Within r2SCAN+rVV10, the removal of one surface atom as NH3(g) on rearranged bare (0001)-oriented beta-Si3N4 surface after adsorbing 2.7 × 10¹⁴ H atoms/cm² (1.50 nm² surface cell) (remark: not checked against measurements; an upper bound) is found to have a removal energy (at the easiest site found, with any ligands taken from the surface) of 6.82 eV. The reaction Sn-O-H* + GaMe3 → Sn-O-GaMe2* + CH4 (next cycle's ligand exchange; following O-H* + SnCl4 → O-SnCl3* + HCl and then O-SnCl3* + H2O → O-SnCl2(OH)* + HCl and then O-SnCl2(OH)* + H2O → O-SnCl(OH)2* + HCl and then O-SnCl(OH)2* + H2O → O-Sn(OH)3* + HCl; the grafted Sn is bonded to one O and one OH of the surface) on (101) surface of α-cristobalite SiO2 with 4.9 Q³ silanols per nm² (1.63 nm² supercell) was studied in rev-vdW-DF2//r2SCAN+rVV10 (remark: not checked against measurements; the starting surface has a lower form), where its adsorption energy before reaction (negative if bound) equals -0.81 eV, its reaction energy (from the separated reactants to the separated products) equals -1.58 eV, its reaction energy (from the separated reactants to the adsorbed products, before desorption) equals -1.76 eV and its desorption energy of the gaseous product equals 0.18 eV. Within PBEsol on HSE06 geometries, a substitutional gallium impurity at the aluminum site paired with a substitutional germanium impurity at the aluminum site (Ga_Al–Ge_Al) in alpha-aluminium oxide in R-3c, No. 167 (charge 0, spin 1/2, about C3 symmetry, nucleus: Al with 6 O at 1.84 to 1.99 Å, 3.47 Å from the atom with the most spin, mean of 3 alike) (remark: this charge is never the stable one) is found to have a quadrupole coupling eQVzz/h of ²⁷Al of -3.19 MHz and a net spin on the atom (in its Voronoi cell) of 0.002 electrons. An O atom (bonded to 1 Ga and 2 Zn; 3.02 Å from the defect) at an O vacancy holding one H (charge -1; as H on metal; the missing O was bonded to 1 Ga and 3 Zn; nearest metals Zn at 1.5 Å, Ga at 1.7 Å, Zn at 2.0 Å, Zn at 2.3 Å and Ga at 3.4 Å) in In-Ga-Zn oxide (amorphous, 1:3:6 metal atomic ratio) was studied in r2SCAN (remark: not checked against measurements; a learned potential made the glass; metals trap two of the electrons, and in HSE06 such forms are almost never as stable as charge +1; without the cell's charged background, about 0.2 eV higher per unit of positive charge; with the core hole its sign may differ), where its initial-state O 1s binding-energy shift (relative to its element's mean in the defect-free film) equals -0.52 eV and its initial-state O 1s binding-energy shift (relative to the same atom without the defect) equals -0.58 eV. An O atom (neighbours Ga at 1.83 Å (which has 4 O), Ga at 1.85 Å (4 O), In at 2.24 Å (5 O); 2.34 Å from the defect) at an O vacancy (charge +2; the missing O was bonded to 2 Ga and 1 Zn; nearest metals Ga at 2.1 Å, Ga at 2.4 Å, Ga at 2.8 Å, Ga at 3.0 Å and Zn at 3.2 Å) in In-Ga-Zn oxide (amorphous, 1:4:1 metal atomic ratio) was studied in LAK on r2SCAN geometries (remark: such values missed their lab check; a learned potential made the glass), where its quadrupole coupling C_Q of ¹⁷O equals 5.63 MHz and its field-gradient asymmetry η equals 0.17. Within HSE06 on r2SCAN geometries, an O atom (bonded to 3 Ga and 1 Zn; to 3 Ga without the defect; 2.72 Å from the defect) at an O vacancy (charge +2; the missing O was bonded to 1 In, 1 Ga and 1 Zn; nearest metals Zn at 2.3 Å, In at 2.4 Å, Ga at 2.6 Å, In at 3.0 Å and In at 3.2 Å) in In-Ga-Zn oxide (amorphous, 2:3:1 metal atomic ratio) (remark: such values missed their lab check; a learned potential made the glass; includes a lasting rearrangement of the glass; the sign means little, as η is near 1) is found to have a quadrupole coupling C_Q of ¹⁷O of -1.95 MHz. A Ga atom (neighbours O at 1.80, 1.81, 2.03 and 2.03 Å; nearest metal Ga at 2.76 Å; 2.16 Å from the defect) at an O vacancy (charge +2; the missing O was bonded to 3 Ga; nearest metals Ga at 2.2 Å, Ga at 2.3 Å, Ga at 2.3 Å, Ga at 3.4 Å and In at 3.4 Å) in amorphous indium gallium oxide with an atomic In:Ga ratio of 1:5 was studied in r2SCAN (remark: such values missed their lab check; a learned potential made the glass), where its quadrupole coupling C_Q of ⁷¹Ga equals -44.9 MHz and its field-gradient asymmetry η equals 0.55. Within r2SCAN, tantalum(III) nitride in P-6m2, No. 187 (WC-type, uniaxial tension along [2-1-13], other stress components relaxed) (remark: past the first instability in r2SCAN) is found to have a distance between the Ta-N neighbours that the load stretches most (at 15% tensile strain) of 2.523 Å, a distance between the Ta-N neighbours that the load stretches most (at 17.5% tensile strain) of 2.575 Å, a distance between the Ta-N neighbours that the load stretches most (at 20% tensile strain) of 2.627 Å and a distance between the Ta-N neighbours that the load stretches most (at 22.5% tensile strain) of 2.680 Å. Within rev-vdW-DF2//r2SCAN+rVV10, the reaction H(g) + Cl* → HCl(g) (abstraction by a radical) at a surface Si atom on otherwise H-covered cubic SiC(001)-2×1 (3C polytype) (next to an H-covered Si atom, in-plane cell area 1.52 nm²) (remark: not checked against measurements) is found to have an adsorption energy before reaction (negative if bound) of -0.07 eV, a reaction energy (from the separated reactants to the separated products) of -0.26 eV, a reaction energy (from the separated reactants to the adsorbed products, before desorption) of -0.38 eV and a desorption energy of the gaseous product of 0.12 eV. a Si dangling bond with three Si back-bonds near the SiO2/Si0.75Ge0.25(001) interface, the Si0.75Ge0.25 strained to Si (0.8 Å into the Si0.75Ge0.25 from interface 2, total charge 0, reaction: Si• + HF → Si-F + H) was studied in r2SCAN (remark: one path at one site in one model; not checked against measurements), where its reaction energy from separated reactants to separated products equals 0.35 eV. an isolated O2 molecule on unsupported graphene with a V6 pore (one hexagon removed) terminated by 6 H atoms, one per edge atom was studied in r2SCAN+rVV10 (remark: r2SCAN+rVV10 missed its lab check on the few such cases measured; the gas may also react with the sheet), where its energy relative to the free gas (at the transition state for passing through) equals 1.02 eV, its adsorption energy (in its physisorption well, negative if bound) equals -0.160 eV and its barrier to pass through the sheet from its physisorption well equals 1.18 eV. Within PBEsol on HSE06 geometries, an O vacancy with added 2 F (charge 0; 0.7 Å into the amorphous In3GaZn2O8 from the interface; nearest its centre are F at 1.2 Å, F at 1.2 Å and Al at 1.5 Å) in a stack of amorphous Al2O3/amorphous In3GaZn2O8 heterostructure (remark: atoms' shifts narrowly missed their lab check; one small model of the interface) is found to have an initial-state Al 2p binding-energy shift caused by the defect (one atom 1.5 Å from the defect's centre) of 0.26 eV, an initial-state O 1s binding-energy shift caused by the defect (one atom 2.4 Å from the defect's centre) of 0.69 eV, an initial-state Ga 2p binding-energy shift caused by the defect (one atom 2.4 Å from the defect's centre) of 0.23 eV, an initial-state In 3d binding-energy shift caused by the defect (one atom 2.6 Å from the defect's centre) of 0.11 eV, an initial-state O 1s binding-energy shift caused by the defect (one atom 2.7 Å from the defect's centre) of -0.32 eV and an initial-state O 1s binding-energy shift caused by the defect (mean over 2 atoms 2.9 Å from the defect's centre, the lower in value of 2 sorts there) of -0.57 eV. A C atom (in C14H17Ru; bonded to 3 C and Ru; one of 2 alike) of reacted Ru(EtCp)2 (split into C14H17Ru (on Ta) and H (on Ta)) on pristine Ta(110) (areal coverage of 0.81 per square nanometer) was studied in PBEsol ΔSCF on r2SCAN+rVV10 geometries (remark: not checked against measurements; other products may be lower), where its core-level C 1s binding-energy shift (relative to C bonded to 3 C and Ru in gaseous Ru(EtCp)2, after adding the adsorbate-free surface's work function) equals -0.57 eV. Within HSE06, an O vacancy with added NH near the interface of monoclinic HfO2(001) on amorphous SiO2 (at a depth of 2.0 Å in amorphous SiO2 from interface 1) (remark: one site in one model) is found to have a net spin moment (charge state +1) of 1 μB and a largest Hirshfeld spin of one atom, on N (charge state +1) of 0.79 μB. Within DD-PBE0 on HSE06 geometries, Ge on Ga's site next to interstitial O in β-Ga2O3 in C2/m (charge 0, spin 1/2, on the Ga site with 4 O at a mean 1.84 Å, about C1 symmetry, nucleus: Ga with 6 O at 1.94 to 2.10 Å, 2.9 Å from the atom with the most spin) (remark: this charge is never the stable one) is found to have a quadrupole coupling eQVzz/h of ⁶⁹Ga of 12.3 MHz and a net spin on the atom (in its Voronoi cell) of -0.004 electrons. Within ωB97X-D3(BJ), the gas-phase ligand exchange WOF4 + Al(N(CH3)2)3 → WO(N(CH3)2)F3 + Al(N(CH3)2)2F is found to have a W-F distance (reacting bond in the first reactant) of 1.85 Å, a W-F Mayer bond order (reacting bond in the first reactant) of 1.02, a Hirshfeld charge on the W in the first reactant of 1.01 e, a Al-N distance (reacting bond in the second reactant) of 1.78 Å, a Al-N Mayer bond order (reacting bond in the second reactant) of 1.11 and a Hirshfeld charge on the Al in the second reactant of 0.58 e.